{"formula": "OSG (SiCOH) with two methyl groups per three Si atoms (modeled as Si27C18O45H54)", "case": "reaction Si-O + HCl → Si-Cl + H-O of one molecule with one Si-O bond, at one Si–O–Si linkage of 127°, 1.65 Å breaking bond selected for a low-energy saddle point, target Si bonded to 3 O and 1 C, leaving O to 2 Si", "xc": "r2SCAN+rVV10", "remark": "not checked against measurements; the glass is a bond-switching model", "relative energy ΔE of the reactant complex (free gas + empty glass = 0) [eV]": -0.24}
{"formula": "gas-phase reaction PMe2(NHMe) → PMe2 + NHMe", "xc": "PBE0-D3(BJ)", "R(P-N_LG) in the reactant, LG = leaving group [angstrom]": 1.700, "total Mayer-Wiberg bond order to the leaving ligand": 0.95, "relaxed force constant of the breaking bond [N/m]": 357, "net charge on the dissociating ligand in the undissociated reactant from Bader analysis [e]": -0.70, "De to unrelaxed fragments [kJ mol⁻¹]": 325}
{"formula": "zinc oxide", "sg": "P63mc", "case": "undissociated basal screw dislocation, Burgers vector 1/3⟨11-20⟩, line along ⟨11-20⟩, core structure: shuffle set, in the middle of a six-membered ring, dipole array with cores 16 Å apart", "xc": "r2SCAN", "remark": "the same calculation in HSE06 missed its lab check", "E_HOMO − E_VBM(bulk), with bulk Eg = 1.26 eV [eV]": 0.01, "energy of the lowest empty state with respect to the top of the bulk valence band, at a bulk energy gap of 1.26 eV [eV]": 1.19}
{"formula": "the gas-phase ion-pair formation e⁻ + CH2OMe → HCHO⁺ + CH3⁻ + e⁻", "case": "parent molecule: methoxymethyl radical", "xc": "B2GP-PLYP-D3(BJ)//ωB97X-D3(BJ)", "remark": "not checked against measurements", "thermochemical threshold Eth(0 K) [eV]": 11.20}
{"formula": "the reaction Ir(EtCp)(chd)* + O* → Ir(cyclo[C(CHCH3)CHCHCHCH])(chd)* + OH* on Ir(211)", "case": "chd: 1,3-cyclohexadiene", "xc": "optB88-vdW//rev-vdW-DF2", "remark": "the same calculation in rev-vdW-DF2 missed its lab check", "reaction barrier referenced to the separately adsorbed reactants [eV]": 2.03}
{"formula": "clean Si(001)-2×1, strained by −3.0% in its plane", "case": "neutral C atom on Si's site, 2.22 nm² supercell", "xc": "HSE06-D3(BJ)//r2SCAN+rVV10", "remark": "r2SCAN+rVV10 missed its lab check; includes a rearrangement of the surface", "segregation energy from the ninth atomic layer to the third atomic layer (under a dimer row) (negative if favourable) [eV]": -0.63}
{"formula": "amorphous SiO2 with 4.1 OH per nm²", "case": "Si atom (in SiH2; bonded to 2 H, and to 2 O of the surface) of the adsorbed product of the step O-H* + O-SiH2I* → (O)2SiH2* + HI (earlier: SiH2I2 binds at O-H and loses I as HI), coverage 0.69 per nm²", "xc": "r2SCAN+rVV10", "remark": "one small patch, and a learned potential made the glass; the surface is metastable, as it has a lower form; the product may have lower forms", "d(Si–H) [angstrom]": 1.47, "shortest Si–O bond length to the surface [angstrom]": 1.63, "longest Si–O bond length to the surface [angstrom]": 1.65, "Δz above the uppermost heavy atom of the adsorbate-free surface [angstrom]": 0.2}
{"formula": "2H-WSe2", "sg": "P63/mmc", "case": "Mo on W's site, with the pure elements as reservoirs", "xc": "HSE06", "remark": "a hybrid suits this metal reservoir poorly; not checked against measurements", "formation energy with the Fermi level at midgap [eV]": -0.39, "favoured charge state with the Fermi energy at the middle of the band gap [e]": 0.00, "formation energy at the VBM for charge state 0 [eV]": -0.39}
{"formula": "reaction AlCpCl* → AlCl* + (Cp)* on Al/Ir-terminated IrAl(110)", "xc": "optB88-vdW//rev-vdW-DF2", "remark": "the same calculation in rev-vdW-DF2 missed its lab check", "energy barrier for the surface reaction from the adsorbed initial state [eV]": 0.38}
{"formula": "gas-phase dissociation Se(NHMe)2⁺ → Se(NHMe) + NHMe⁺ (rearranged)", "xc": "ωB97M-V//ωB97X-D3(BJ)", "remark": "not checked against measurements", "reaction energy for dissociation at 0 K [eV]": 0.41}
{"formula": "a free-standing (110) film of 6 cation layers cut from tetragonal (P42/nmc) ZrO2", "case": "indexed on a 3.6 × 3.6 × 5.2 Å cell, with 1 × (O replaced by NH) on each face per 26 Å² cell", "xc": "r2SCAN+rVV10", "remark": "not checked against measurements; it may have no barrier to the lower form; sensitive to the arrangement of H; only metastable; the k-mesh can miss a band edge", "two-surface average ionization energy (IE) [eV]": 5.78, "electron affinity referenced to the mean vacuum level of the two surfaces [eV]": 2.90, "computed VBM–CBM gap (counting any surface states) [eV]": 2.88}
{"formula": "clean copper (111) surface", "case": "reaction Hf(OtBu)4 → Hf(OtBu)3* + OtBu* (Hf(OtBu)4 = tetrakis(tert-butoxo)hafnium) at a full inhibitor layer of butanethiol (bound by BuSH → C4H9S* + ½ H2; 6.1 per nm²), in-plane cell area 1.48 nm², pressure of the gas 10 Pa", "xc": "transition-state theory on optB88-vdW//r2SCAN+rVV10", "remark": "not checked against measurements; a higher saddle may lie on the way; a product has no bond to the surface, and might desorb; a surface atom is drawn up, over an unknown barrier; an inhibitor lifts off the surface, over an unknown barrier; an unconfirmed saddle; includes a rearrangement of the surface; the inhibitors move aside, over an unknown barrier; with estimated vibrations", "log10(k_rev/s⁻¹) at 250 °C": 10.5}